Calculated properties

crystal  space group  case  theory  remark  result  observed
zinc-blende CdTe  F-43m  -  GLLB-SC  -  computed band gap 1.2 eV  band gap = 1.56 eV (bulk)
monoclinic CoRh  C2/m  -  PBEsol  without LO-TO splitting  top optical phonon 295 cm⁻¹  -
monoclinic Ti2ZrHfSi4  Pm  In-on-Si substitution (site 3 of 4), 12.5% In  PBE  -  density of states within about 0.4 eV of the Fermi level 0.446 states/eV per atom  -
orthorhombic hafnium(IV) oxide(010) surface  P21212  10.3 Å film  LDA  doubtful: it includes the strain energy of another functional's geometry  surface energy 3.2 J/m²  -
rhombohedral yttrium sesquioxide  R-3c  neutral H interstitial, 30-atom cell  PBE  -  net spin moment of the cell 1 μB; largest spin moment on one atom 0.243 μB  -
NbMo  -  (100) film, about 8 Å thick  WC  -  density of states within about 0.2 eV of the Fermi level 1.137 states/eV per atom  -
tetragonal VTiO4  P-421m  -  PBEsol  -  density of states within about 0.4 eV of the Fermi level 0.395 states/eV per atom; spin polarisation near the Fermi level 81.31 %; largest spin moment on one atom 0.925 μB  -
monoclinic GaInO3(100) surface  -  6.4 Å film  LDA  -  ionization potential 7.1 eV  -